Computed values

| Compound | System | Theory | Remark | Result |
|---|---|---|---|---|
| Σ77 (8-23)[11-2] symmetric tilt grain boundary in fcc Cu | - | r²SCAN + Landauer transport | this method missed its lab check | specific resistance 0.144 fΩ m²; mean electron reflection probability 14.1 %; Landauer conductance per area 0.9777 ×10¹⁵ S/m² |
| fcc Ir(001)/O/fcc Ir(001) junction with 3.4 O atoms per nm² | layers listed bottom to top, close-packed directions aligned | PBEsol + Landauer transport | the same calculation in r2SCAN missed its lab check on sharp joins of pure metals; an idealized interface | specific resistance 0.204 fΩ m²; mean electron reflection probability 29.4 %; Landauer conductance per area 1.441 ×10¹⁵ S/m² |
| the Σ99 (7 7 10)[1-10] symmetric tilt grain boundary in bcc W | - | LAK + Landauer transport | the same calculation in r2SCAN missed its lab check | specific resistance 1.48 fΩ m²; mean electron reflection probability 52.1 %; Landauer conductance per area 0.3511 ×10¹⁵ S/m² |
| Σ19 (331)[1-10] symmetric tilt grain boundary in bcc Ta | - | PBEsol + spin-orbit coupling + Landauer transport | the same calculation in r2SCAN missed its lab check; may depend on the cell's size | specific resistance 0.768 fΩ m²; mean electron reflection probability 57.3 %; Landauer conductance per area 0.7463 ×10¹⁵ S/m² |
| (213) twinning boundary of C11b WSi2 | - | PBEsol + Landauer transport | the same calculation in r2SCAN missed its lab check on pure metals' clean boundaries; sensitive to the cell, as the crystal has few channels | specific resistance 15.8 fΩ m²; mean electron reflection probability 71.6 %; Landauer conductance per area 0.04534 ×10¹⁵ S/m² |
| (11-24)[1-100] STGB in hcp Re | - | r²SCAN + Landauer transport | this method missed its lab check; may not be converged | specific resistance 1.12 fΩ m²; mean electron reflection probability 60.1 %; Landauer conductance per area 0.5361 ×10¹⁵ S/m² |
| sigma-3 asymmetric tilt grain boundary (552)/(112) with tilt axis [1-10] in fcc Rh | - | r²SCAN + Landauer transport | this method missed its lab check | specific resistance 0.176 fΩ m²; mean electron reflection probability (incident from the (552) grain) 28.2 %; mean electron reflection probability (incident from the (112) grain) 29.3 %; Landauer conductance per area 1.634 ×10¹⁵ S/m² |
| the C11b MoSi2(110) / 7.1 F atoms per nm² / C11b MoSi2(110) junction | listed from the bottom up, close-packed rows parallel | PBEsol + Landauer transport | the same calculation in r2SCAN missed its lab check on sharp joins of pure metals; an idealized interface; sensitive to the cell, as the crystal has few channels; a lower structure may exist | specific resistance 13.0 fΩ m²; mean electron reflection probability 60.4 %; Landauer conductance per area 0.04651 ×10¹⁵ S/m² |
| bcc Mo(110) / AlAu2-terminated P21/m AuAl(101) junction | layers listed bottom to top, 13:3 commensurate supercell, up to 1.7% strain, close-packed directions misaligned by 6° between successive crystals | r²SCAN + Landauer transport | this method missed its lab check on sharp joins of pure metals; an idealized interface; may not be converged; a lower structure may exist | specific resistance 2.33 fΩ m²; mean electron reflection probability (incident from the lower Mo) 75.6 %; mean electron reflection probability (incident from the upper AuAl) 54.6 %; Landauer conductance per area 0.2797 ×10¹⁵ S/m² |
| Σ17 (223)[1-10] symmetric tilt grain boundary in fluorite CoSi2 | - | LAK + Landauer transport | the same calculation in r2SCAN missed its lab check on pure metals' clean boundaries; may include another fault beside the boundary; a lower structure may exist; may depend on the cell's size; the boundary is a wide layer | specific resistance 2.81 fΩ m²; mean electron reflection probability 69.6 %; Landauer conductance per area 0.2474 ×10¹⁵ S/m² |
| 90.0° [110] (-1 1 0)/(0 0 -1) asymmetric tilt grain boundary in CsCl-type NiAl | - | LAK + Landauer transport | the same calculation in r2SCAN missed its lab check on pure metals' clean boundaries; a form of nearly equal energy has another resistance | specific resistance 0.804 fΩ m²; mean electron reflection probability (incident from the (-1 1 0) grain) 45.8 %; mean electron reflection probability (incident from the (0 0 -1) grain) 43.4 %; Landauer conductance per area 0.5540 ×10¹⁵ S/m² |
| bcc Mo(110) / 7 atomic planes of Ta-terminated WC-type TaN(0001) / bcc Mo(110) junction | stack given from the bottom up, 15/14/15 in-plane cell matching, maximum strain 0.9%, parallel close-packed rows | PBEsol + Landauer transport | the same calculation in r2SCAN missed its lab check on sharp joins of pure metals; an idealized interface | specific resistance 34.4 fΩ m²; mean electron reflection probability 97.6 %; Landauer conductance per area 0.02837 ×10¹⁵ S/m² |